Simulation summary

Calculations on a polycrystalline Ag (fcc) line with a 1 nm nonconducting liner (trench twice as deep as wide, 295 K, diffuse walls, no grain boundaries) with r2SCAN + a Boltzmann-Landauer line model (remark: not checked against measurements; some of the line model's inputs missed their lab checks) yield a resistance per length (12 nm wide trench) of 330 Ω/μm. With r2SCAN ΔSCF on r2SCAN+rVV10 geometries, we obtain for a C atom (bonded to H, 2 C and Ru; one of 7 alike) of intact adsorbed Ru(EtCp)2 on Ru(0001)-(2×2) with 0.25 ML of O in hcp sites (θ = 0.99 nm⁻²) (remark: not checked against measurements) an initial-state part of the C 1s shift (relative to C bonded to H, 2 C and Ru in gaseous Ru(EtCp)2, 1.43, 1.43 and 2.18 Å from its heavy neighbours, after adding the adsorbate-free surface's work function) of 1.36 eV. Calculations on an N atom (in C4H13MoN2; bonded to 2 C and Mo; N-C 1.45 to 1.46 Å, N-Mo 1.89 Å) of the adsorbed product of the step O-Mo(NMe2)3* → O-MoH(NMe2)2* + MeN=CH2 (earlier: Mo(NMe2)4 binds at O-H and loses NMe2 as HNMe2) on α-cristobalite SiO$_{2}$(101) slab with single (Q3) silanols at a coverage of 4.9 nm⁻² (θ = 0.61 nm⁻²) with r2SCAN ΔSCF on r2SCAN+rVV10 geometries (remark: not checked against measurements; not fully relaxed in its magnetic state; the product may have lower forms) yield a core-level N 1s binding-energy shift (relative to N bonded to 2 C and Mo in gaseous Mo(NMe2)4) of 1.47 eV, an initial-state part of the N 1s shift (relative to N bonded to 2 C and Mo in gaseous Mo(NMe2)4) of 2.03 eV and a final-state (screening) part of the N 1s shift (relative to N bonded to 2 C and Mo in gaseous Mo(NMe2)4) of -0.56 eV. With rev-vdW-DF2//r2SCAN+rVV10, we obtain for the reaction [C5H7O2]* + Ru(C6H6)(chd) → [C5H7O2]Ru(C6H6)* + chd (Ru(C6H6)(chd) = (benzene)(1,3-cyclohexadiene)ruthenium) at a full inhibitor layer of acetylacetone (enol) (bound by Hacac + NH2* → C5H7O2* + NH3; 3.4 per nm²), less one molecule per cell, on amorphous Si3N4 with 4.3 NH2 and 4.3 NH per nm² (1.16 nm² cell) (remark: not checked against measurements; from a constrained structure, not a true saddle; its edge-sharing tetrahedra may be unusually reactive; one patch of a glass that a learned potential made; the slab has a lower form; the true top may be higher) a transition-state energy (relative to the separated reactants) of 2.04 eV and an activation barrier (from the adsorbed state) of 2.59 eV. Calculations on the gas-phase ligand-exchange reaction SiCl(CH$_{3}$)$_{3}$ + Zn(C$_{2}$H$_{5}$)$_{2}$ → Si(CH$_{2}$CH$_{3}$)(CH$_{3}$)$_{3}$ + Zn(C$_{2}$H$_{5}$)Cl with r2SCAN-D4//ωB97X-D3(BJ) (remark: not checked against measurements) yield an activation enthalpy at 298 K (from separated reactants, singlet path) of 118.4 kJ/mol. With LC-ωPBE-D3(BJ)/SMD//B3LYP-D4, we obtain for the aqueous cleavage of the Si-Cl bond of SiH2(SiH3)-Cl (a cluster model of silicon after a halogen's etch) by acid hydrolysis with H3O⁺ (3 further explicit waters, etchant at 1 mol/L, associative path) (remark: this method missed its lab check; no saddle was found, so a constrained structure stands in for it; probably too high, as the hydronium must stay beside the bond) a Gibbs energy of the first transition state relative to the separated reactants (Si-O forms, 25 °C) of 52.1 kJ/mol. With GGA-PBEsol, we obtain for monoclinic (P21/c) Hf0.5Zr0.5O2 with La on 6.25% of the cation sites, Ce on 3.12% of the cation sites and compensating vacancies on 1.56% of the O sites (stress-free, one quasi-random Zr15Hf14La2CeO63 cell) (remark: not checked against measurements) a computed band gap (counting any defect levels) of 1.9 eV. With ωB97M-V/C-PCM//B3LYP-D4, we obtain for Si-N bond breaking by HF$_{2}$⁻(aq) in SiCN modeled as a Si(OH)$_{3}$-NHSi(CH$_{3}$)$_{3}$ cluster (associative attack at 1 molar etchant, with 3 more water molecules included explicitly) (remark: this method missed its lab check; ωB97M-V's Si-N barriers are far below those from measured etch rates) a Gibbs energy barrier at 25 °C (largest rise from the reactants or any minimum reached first) of 55.6 kJ/mol and a log10 of the Eyring rate per bond in s⁻¹ (25 °C, 1 mol/L of etchant) of 3.1. Calculations on interstitial Na in tetragonal PbTiO3 in P4mm (with the pure elements as reservoirs) with r2SCAN with HSE06 band edges (remark: a lower state may be missing; not checked against measurements) yield a formation energy with Fermi level in mid gap of 0.44 eV and a most stable charge with Fermi level in mid gap of 1 e. With LAK on r2SCAN geometries, we obtain for a Zn atom (bonded to 4 O; 3.79 Å from the defect) at interstitial H (charge +1; as a hydroxyl; nearest metals Zn at 2.4 Å, Zn at 2.5 Å, Zn at 2.6 Å, In at 2.8 Å and In at 3.6 Å) in amorphous multicomponent oxide with In, Ga and Zn cations in a mole ratio of 4:2:3 (remark: such values missed their lab check; a learned potential made the glass; includes a lasting rearrangement of the glass) a quadrupole coupling C_Q of ⁶⁷Zn of 20.5 MHz. With RPBE on r2SCAN+rVV10 geometries, we obtain for one W atom on a perfect, vacancy-free 1H-WS$_{2}$ ML sheet (freestanding) (remark: the same calculation in r2SCAN+rVV10 missed its lab check; a lower state that displaces an atom of the sheet isn't counted) a binding energy (at its deepest site, against the free atom, positive if bound) of 1.12 eV. Calculations on an isolated neutral S–Ir atom pair (lowest electronic state obtained, classical binary collision, repulsive part of the potential only, energy in the centre-of-mass frame) with scalar-relativistic CCSD(T) (remark: not checked against measurements) yield a momentum-transfer cross section (at 100 eV) of 3.95 Å², a momentum-transfer cross section (at 300 eV) of 2.55 Å² and a momentum-transfer cross section (at 1000 eV) of 1.38 Å². Calculations on wurtzite-structure AlN containing 8.33 at.% strontium and 8.33 at.% titanium relative to total cations (unstressed single-domain crystal, disorder represented by a single Al$_{40}$Sr$_{4}$Ti$_{4}$N$_{48}$ quasirandom cell) with HSE (remark: not checked against measurements) yield an elastic constant C11 of 324 GPa, an elastic constant C12 of 136 GPa, an elastic constant C13 of 114 GPa, an elastic constant C33 of 300 GPa and an elastic constant C44 of 99 GPa. With RPBE//rev-vdW-DF2, we obtain for the reaction CCHCHCCCHO* + O* → CCHCHCCCO* + OH* on Rh(211) (remark: not checked against measurements) a reaction energy (each species adsorbed separately) of 0.01 eV. Calculations on the gas-phase reaction Sc(nPr)3 → ScH(nPr)2 + propene with PBE0-D3(BJ) (remark: not checked against measurements) yield a reaction enthalpy at 298 K of 116.9 kJ/mol and a reaction entropy at 298 K and 1 bar of 170 J/(mol K). With PBEsol ΔSCF on HSE06 geometries, we obtain for an O atom (bonded to 1 H at 0.96 Å, 1 Al at 1.88 Å and 1 Ga at 1.97 Å; bonded to the added H; 0.4 Å into the amorphous Al2O3 from the interface) at an O vacancy with added 2 H (charge +2; 0.9 Å into the amorphous InGa3Zn2O8 from the interface) in a stack of amorphous InGa$_{3}$Zn$_{2}$O$_{8}$ with an amorphous Al$_{2}$O$_{3}$ overlayer (remark: atoms' shifts narrowly missed their lab check; one small model of the interface; includes a wider rearrangement of the stack; includes this model's interface dipole) a core-level O 1s binding-energy shift (relative to the mean line inside the amorphous InGa3Zn2O8 without the defect) of 0.78 eV, an initial-state part of the O 1s shift (relative to the mean line inside the amorphous InGa3Zn2O8 without the defect) of -0.40 eV and a final-state (screening) part of the O 1s shift (relative to the mean line inside the amorphous InGa3Zn2O8 without the defect) of 1.18 eV. Calculations on a monovacancy adjacent to aluminum on a lattice site in c-silicon (spin magnetic moments of 1 and 2 μB in charge states 0 and -1, respectively) with DD-r2SCAN (remark: the spin is unsure) yield a transition level above valence band (0/-1) of 0.38 eV and a transition level below conduction band (0/-1) of 0.76 eV. With r²SCAN, we obtain for polar orthorhombic (Pca21) ZrO2 with Lu on 6.25% of the cation sites and Ta on 6.25% of the cation sites (stress-free, one quasi-random Zr28Lu2Ta2O64 cell) a mean static permittivity (at fixed strain) of 25.9, a static permittivity along the long axis a (at fixed strain) of 22.0, a static permittivity along b (at fixed strain) of 28.3 and a static permittivity along the polar axis c (at fixed strain) of 27.5. With r2SCAN-D4/SMD//B3LYP-D4 with no outer waters, we obtain for the aqueous conversion of [Mn(OH)4(H2O)2]⁻ (octahedral, quintet) to [Mn(OH)4]⁻ (square planar, quintet) (any H2O consumed or released counted as liquid water) (remark: not checked against measurements; a structure keeps a stray imaginary mode) a standard Gibbs energy change at 25 °C of -4.8 kJ/mol. Calculations on the reaction O-H* + HfCp(NMe2)3 → O-Hf(C5H5)(NMe2)2* + HNMe2 (HfCp(NMe2)3 = (cyclopentadienyl)tris(dimethylamido)hafnium) at a full inhibitor layer of butyltrihydroxysilane (bound by Si(nBu)(OH)3 + OH* → SiC4H11O3* + H2O; 4.2 per nm²), less one molecule per cell, on amorphous HfO$_{2}$ with 6.7×10¹⁴ OH/cm² (cell footprint 1.19 nm², gas pressure set to 10 Pa) with transition-state theory on rev-vdW-DF2//r2SCAN+rVV10 (remark: not checked against measurements; a lower path may exist; from a constrained structure, not a true saddle; one patch of a glass that a learned potential made; the final products' energy is unknown; the reference layer relaxed to a lower form; with estimated vibrations) yield a log10 of the net rate per site in s⁻¹, ignoring competing reactions (150 °C) of -53.5, a log10 of the net rate per site in s⁻¹, ignoring competing reactions (250 °C) of -44.6 and a log10 of the net rate per site in s⁻¹, ignoring competing reactions (350 °C) of -38.6. Calculations on the reaction O-H* + Ru(EtCp)2 → O-Ru(EtCp)* + EtCpH (Ru(EtCp)2 = bis(ethylcyclopentadienyl)ruthenium) at a full inhibitor layer of aniline (bound by aniline + OH* → C6H6N* + H2O; 2.3 per nm²) on hydroxylated ($\bar{1}$11) surface of monoclinic ZrO$_{2}$, with 4.5 bridging OH groups per nm² (cell footprint 1.33 nm², gas pressure set to 10 Pa) with transition-state theory on ωB97M-V//r2SCAN+rVV10 (remark: not checked against measurements; from a constrained structure, not a true saddle; with estimated vibrations) yield a Arrhenius activation energy of the reaction from the adsorbed state (250 °C) of 2.28 eV, a log10 of the rate constant of the reaction from the adsorbed state in s⁻¹ (250 °C) of -9.5 and a log10 of the reaction probability per collision (250 °C) of -17.4. With HSE, we obtain for C on N's site next to a vacancy of B in BN in F-43m (in its lowest form at each charge) (remark: not checked against measurements) a relaxation volume (charge 0) of 2.5 Å³, a slope of the formation energy with tensile biaxial strain in the (001) plane (charge 0) of -97 meV/%, a slope of the formation energy with tensile strain under uniaxial stress along [110] (charge 0, minimum over orientations) of -79 meV/% and a slope of the formation energy with tensile strain under uniaxial stress along [110] (charge 0, maximum over orientations) of -19 meV/%. With ωB97M-V//ωB97X-D3(BJ), we obtain for Sb(SH)⁺ formation via neutral loss of SH from Sb(SH)$_{2}$⁺ in the gas phase (remark: not checked against measurements) a dissociation energy at 0 K of 2.97 eV. Calculations on an Al atom (bonded to 6 O at 1.78 to 2.26 Å; 5.7 Å into the amorphous Al2O3 from the interface) in a stack of In$_{2}$O$_{3}$(001) (bixbyite, Ia-3) with an amorphous Al$_{2}$O$_{3}$ overlayer with HSE06 ΔSCF (remark: atoms' shifts narrowly missed their lab check; one small model of the interface; the frozen core made Al's shifts 12% off in test molecules) yield a core-level Al 2p binding-energy shift (relative to the mean line inside the amorphous Al2O3) of -0.55 eV. With r2SCAN+rVV10 on rescaled PBEsol geometries, we obtain for the non-close-packed step running along [11$\bar{2}$] on the (111) surface of copper (Cu) in Fm$\bar{3}$m, cubic (1 ML high, unreconstructed) (remark: not checked against measurements; fitted to a few narrow terraces) a step-step repulsion coefficient A (in an energy per length of A/w² for terraces of width w) of 133 meV Å. With rev-vdW-DF2, we obtain for Sc in place of one Mo atom in the top plane of the Mo(110) surface (remark: this method missed its lab check on pure metals) a substitution energy (Sc taken from solid Sc, Mo returned to solid Mo) of -1.21 eV and a segregation energy (from the like site 4.4 Å deep, negative if this site is favored) of -0.97 eV. Calculations on the 78 O atoms in amorphous Ga-Zn oxide (Ga:Zn = 1:5) (defect-free, quenched sample 1) with r²SCAN (remark: not checked against measurements; a learned potential made the glass) yield a mean initial-state O 1s binding-energy shift (of the 5 bonded to 2 Ga and 1 Zn, relative to the mean of all) of 0.08 eV, a mean initial-state O 1s binding-energy shift (of the 13 bonded to 1 Ga and 2 Zn, relative to the mean of all) of -0.33 eV, a mean initial-state O 1s binding-energy shift (of the 22 bonded to 1 Ga and 3 Zn, relative to the mean of all) of 0.18 eV, a mean initial-state O 1s binding-energy shift (of the 6 bonded to 3 Zn, relative to the mean of all) of -0.48 eV and a mean initial-state O 1s binding-energy shift (of the 29 bonded to 4 Zn, relative to the mean of all) of 0.04 eV. With HSE, we obtain for germanium incorporated on the zinc sublattice in zinc-blende ZnS in F$\bar{4}$3m, cubic (lowest-energy configuration for each charge state) (remark: not checked against measurements) a transition level above the valence band top at a hydrostatic volume change of -1.5% (+1/0) of 1.676 eV and a transition level above the valence band top at -2% biaxial strain in the (001) plane (+1/0) of 1.616 eV. With GGA-PBEsol, we obtain for wurtzite AlN with Y on 33.3% of the cation sites ((0001) film at +3% biaxial strain, one quasi-random Al32Y16N48 cell, single domain) (remark: not checked against measurements) an elastic constant C11 of 223 GPa, an elastic constant C12 of 111 GPa, an elastic constant C13 of 111 GPa, an elastic constant C33 of 179 GPa and an elastic constant C44 of 90 GPa. Calculations on perovskite SrTiO3 with 2 La for Sr and 2 Ga for Ti in 8 formula units (one quasi-random cell, stress-free, space group Cm, pseudocubic axes a ≤ b ≤ c) with GGA-PBEsol (remark: not checked against measurements; functionals disagree on whether it's polar; omits the quantum motion that keeps real SrTiO3 non-polar; includes local shifts around the defects) yield a mean polar displacement of Ti along a of 0.016 Å, a mean polar displacement of Ti along b of 0.013 Å and a mean polar displacement of Ti along c of 0.013 Å. Calculations on the gas-phase dissociative electron attachment e⁻ + RuCl2(CO) → RuCl(CO)⁻ + Cl with r2SCAN-D4//ωB97X-D3(BJ) (remark: not checked against measurements) yield a thermochemical threshold energy at 0 K of 1.07 eV. Calculations on an isolated neutral Ge–Pd atom pair (head-on approach along the lowest potential curve found, at the stated c.m. energy) with scalar-relativistic PBE0 (remark: not checked against measurements) yield a distance of closest approach (at 1 eV) of 1.750 Å, a distance of closest approach (at 3 eV) of 1.678 Å, a distance of closest approach (at 10 eV) of 1.532 Å, a distance of closest approach (at 30 eV) of 1.342 Å, a distance of closest approach (at 100 eV) of 1.102 Å and a distance of closest approach (at 300 eV) of 0.868 Å.